We ran optB88-vdW//r2SCAN+rVV10 on tris(acetylacetonato)ruthenium adsorbed on a full inhibitor layer of butanethiol (bound by BuSH → C4H9S* + ½ H2; 5.7 per nm²) on bare Ru(0001) (1.57 nm² cell) (remark: not checked against measurements) and found that its adsorption energy of the intact molecule, negative when bound is -1.03 eV.
We ran transition-state theory on optB88-vdW//r2SCAN+rVV10 on TiBr4 adsorbed on bare TiN(100) (1.16 nm² cell, gas at 10 Pa) (remark: not checked against measurements) and found that its log10 of the equilibrium fractional coverage by the intact molecule at 250 °C, ignoring reactions is 0.0.
When the reaction [C4H9S]* + Cu(hfac)2 → hfac* + [C4H9S]Cu(hfac)* (Cu(hfac)2 = bis(hexafluoroacetylacetonato)copper) at a full inhibitor layer of butanethiol (bound by BuSH → C4H9S* + ½ H2; 6.1 per nm²) on bare Cu(111) (1.48 nm² cell, gas at 10 Pa) is calculated with transition-state theory on optB88-vdW//r2SCAN+rVV10 (remark: not checked against measurements; a higher saddle may lie on the way; a product has no bond to the surface, and might desorb; a surface atom is drawn up, over an unknown barrier; an inhibitor lifts off the surface, over an unknown barrier; from a constrained structure, not a true saddle; includes a rearrangement of the surface; the product can fall back, so it assumes a further step that takes 1 s; the top may be a constrained point on the way into the layer; with estimated vibrations), the lg(r<sub>net</sub> / s⁻¹) per site, competing pathways excluded, T = 150 °C is -11.2, the lg(r<sub>net</sub> / s⁻¹) per site, competing pathways excluded, T = 250 °C is -9.9 and the lg(r<sub>net</sub> / s⁻¹) per site, competing pathways excluded, T = 350 °C is -10.5.
We ran HSE06-D3(BJ)//r2SCAN+rVV10 on the reaction O-H* + GaMe3 → O-GaMe2* + CH4 (GaMe3 = trimethylgallium) at a full inhibitor layer of butanethiol (bound by BuSH + OH* → C4H9S* + H2O; 3.3 per nm²), less one molecule per cell, on amorphous HfO<sub>2</sub> surface with an OH density of 6.7 nm⁻² (lateral cell area: 1.19 nm²) (remark: not checked against measurements; one patch of a glass that a learned potential made) and found that its apparent activation energy relative to the separated reactants is -0.04 eV, its E<sub>TS</sub> − E<sub>IS</sub>, with the adsorbed state as initial state (IS) is 1.02 eV, its transition-state energy difference between the inhibited and uninhibited surfaces (inhibited − uninhibited, each at its best site) is 0.56 eV, its ΔE<sub>r</sub> for forming the adsorbed products from the non-interacting reactants is -0.99 eV and its overall reaction energy, separated reactants to separated products is -0.85 eV.
We ran transition-state theory on rev-vdW-DF2//r2SCAN+rVV10 on the reaction Hf(NMe2)4 → C8H23HfN4* + H* (by C-H scission, on the surface's metal atoms; Hf(NMe2)4 = tetrakis(dimethylamido)hafnium) at a full inhibitor layer of aniline (bound by aniline → C6H6N* + ½ H2; 3.5 per nm²) on W(110)-(2×1)-O (0.5 ML, threefold hollow sites) (cell footprint 1.70 nm², gas pressure set to 10 Pa) (remark: not checked against measurements; a product has no bond to the surface, and might desorb; with estimated vibrations) and found that its base-10 logarithm of the reverse rate coefficient in s⁻¹ at 250 °C is 2.0.
When bis(1-dimethylamino-2-propoxo)copper adsorbed on a full inhibitor layer of (dimethylamino)trimethylsilane (bound by SiMe3(NMe2) + H* → SiC3H9* + C2H7N; 0.7 per nm²) on SiOCH model surface of methylated a-SiO<sub>2</sub> (2.8 Si-CH<sub>3</sub>/nm², 1.4 OH/nm²) (lateral cell area: 1.45 nm²) is calculated with optB88-vdW//r2SCAN+rVV10 (remark: not checked against measurements; one patch of a glass that a learned potential made; the slab may have a lower form), the adsorption energy of the intact molecule, negative when bound is -1.21 eV.
When the reaction O-H* + Ru(C6H6)(chd) → O-Ru(C6H6)(chd·H)* (Ru(C6H6)(chd) = (benzene)(1,3-cyclohexadiene)ruthenium) on amorphous Al<sub>2</sub>O<sub>3</sub> surface with an OH density of 7.2 nm⁻² (cell footprint 1.11 nm², gas pressure set to 10 Pa) is calculated with transition-state theory on rev-vdW-DF2//r2SCAN+rVV10 (remark: this method missed its lab check on sticking probabilities; a lower path may exist; one patch of a glass that a learned potential made; other bonds change too; the slab has a lower form), the base-10 logarithm of the reverse rate coefficient in s⁻¹ at 250 °C is 3.3.
We ran transition-state theory on HSE06-D3(BJ)//r2SCAN+rVV10 on HfCl4 adsorbed on a full inhibitor layer of acetylacetone (enol) (bound by Hacac + OH* → C5H7O2* + H2O; 2.8 per nm²), less one molecule per cell, on Cu<sub>2</sub>O(100) with a bridging OH density of 5.6 nm⁻², as a model of the native oxide on Cu (cell footprint 1.43 nm², gas pressure set to 10 Pa) (remark: not checked against measurements; with estimated vibrations) and found that its log10 of the equilibrium fractional coverage by the intact molecule at 250 °C, ignoring reactions is 0.0.